Computed values

rev-vdW-DF2 gives one scandium atom on an unsupported 1H-NbS2 monolayer with a pair of sulfur vacancies stacked directly above one another in the two faces (remark: the same calculation in r2SCAN+rVV10 missed its lab check) an ETS (through-sheet penetration, free atom = 0) of -4.32 eV, an energy relative to bulk Sc at the transition state for passing through of -0.20 eV and a saddle-point energy for permeation through the sheet, relative to an adatom on the pristine sheet of 2.57 eV.